First-principles data

HSE06 predicts that lithium trifluoroberyllate (LiBeF3) (R3c) has a calculated least direct gap of 10.05 eV.
r²SCAN gives Al6Pt3Li2 (Immm) a least plasma energy over polarisations of 6.63 eV, a share of sunlight that a flat surface absorbs of 24 %, a plasmonic quality −ε1/ε2 at 633 nm of 4.12, a reflectance at 633 nm of 87 % and a transmittance of daylight through a film 10 nm thick of 75 %.